DFT results

According to HSE06, the (100) surface of Ca2Ag (I4/mmm) (9.2 Å film) has a computed band gap of 0.0 eV.
According to r2SCAN, the (1 0 0) facet of Pb4S3Se (P21/m) (film thickness 7.9 Å) has a computed band gap of 1.5 eV.
According to mTASK, AlB2-type USi2 has a computed band gap of 0.0 eV.
According to HSE12s, BaCu2Ga5 (Immm) has a computed band gap of 0.0 eV.
According to HSE06, the (1 1 0) facet of intermetallic NbMnIrAl (F-43m) (film thickness 4.3 Å) has a computed band gap of 0.0 eV.
According to PBEsol, a (101)-oriented film of intermetallic LaPdBi2 (~8 Å thick, indexed on the ordered crystal's axes) has a computed band gap of 0.0 eV.
At the PBEsol level, a (100)-oriented film of intermetallic LaIrSn3 (~10 Å thick, indexed on the ordered crystal's axes) shows a computed band gap of 0.0 eV.
According to BEEF-vdW, the (110) surface of TiMn2Sb (Fm-3m) (8.5 Å film) (remark: doubtful) has a computed band gap of 0.0 eV.
According to r2SCAN+rVV10, the (11-20) surface of CaAlSiH (P3m1) (6.2 Å film) has a computed band gap of 0.5 eV.
According to r2SCAN, the (1 1 0) facet of intermetallic Y2ScZn (P4mm) (film thickness 12.1 Å) has a computed band gap of 0.0 eV.
At the HSE06 level, Sc2In2GaN5 (scandium indium gallium nitride) (C2/m) shows a computed band gap of 2.5 eV.
At the HSE12s level, the (110) surface of Ta4Rh5In (P4/mmm) (8.1 Å film) shows a computed band gap of 0.0 eV.
According to HSE06, the (11-20) facet of Zr3NbGa2C2 (zirconium niobium gallium carbide) (P3m1) (film thickness 4.9 Å) has a computed band gap of 0.0 eV.
At the HISS level, the (1 1 0) facet of intermetallic CuInSn (F-43m) (film thickness 17.8 Å) shows a computed band gap of 0.0 eV.
According to PBEsol+DMFT, intermetallic Zr2FeIn (P4/mmm) has a computed band gap of 0.0 eV.
At the HISS level, Mg2ZnN2 (magnesium zinc nitride) (I4/mmm) shows a computed band gap of 1.7 eV.
At the TASK level, the (1 0 0) facet of LaScRhSi2 (lanthanum scandium rhodium silicide) (I-4m2) (film thickness 4.2 Å) shows a computed band gap of 0.0 eV.
At the HSE06+D3(BJ) level, Zr5SSe9 (Cm) shows a computed band gap of 1.0 eV.
According to HSE06, the (11-20) facet of In2Al2NP3 (P3m1) (film thickness 7.7 Å) has a computed band gap of 1.9 eV.
At the HSE06+D3(BJ) level, HfPt2Se3Te3 (Cm) shows a computed band gap of 0.3 eV.
According to r2SCAN, Pd8GaGe2 (Immm) has a computed band gap of 0.0 eV.
According to PBEsol, the (100) surface of Pd6CuZn2 (Fmmm) (6.0 Å film) has a computed band gap of 0.0 eV.
According to MS1, a (110) film of V5Cr3 (about 8 Å thick, with Fe for the outermost Cr) has a computed band gap of 0.0 eV.
At the HSE03 level, the (1 1 0) facet of chalcopyrite InGaSb2 (film thickness 13.4 Å) shows a computed band gap of 0.9 eV. In the lab, bulk Ga0.5In0.5Sb (alloy, F-43m) shows a band gap of 0.34 eV.
According to r2SCAN+SOC, Ba4SnP (barium tin phosphide) (P4/mmm) has a computed band gap of 0.0 eV.
According to r2SCAN, the (1 1 0) facet of SrPtO3 (strontium platinum oxide) (Cmcm) (film thickness 12.2 Å) has a computed band gap of 0.4 eV.
According to HISS, the (0 0 1) facet of V4SbSe8 (F-43m) (film thickness 10.2 Å) has a computed band gap of 0.0 eV.
At the r2SCAN level, the (10-10) facet of intermetallic Pd5Ni (R32) (film thickness 5.4 Å) shows a computed band gap of 0.0 eV.
At the N12 level, the (10-10) facet of Pd3Ni3Ge2Si (P-62m) (film thickness 21.5 Å) shows a computed band gap of 0.0 eV.
According to HSEsol, the (1 0 0) facet of intermetallic WPtAu (P4/nmm) (film thickness 6.9 Å) has a computed band gap of 0.0 eV.
According to HSE06, the (10-10) facet of intermetallic Ca2YGa6 (P6/mmm) (film thickness 6.3 Å) has a computed band gap of 0.0 eV.
At the r2SCAN+D4+SOC level, Ag2Zn2AlGaTe6 (P1) shows a computed band gap of 0.6 eV.